Simulation summary

* C16H48Ge4Ga2P2 (P-1): GW (G₀W₀@PBE) calculated direct gap E_g,dir 5.944 eV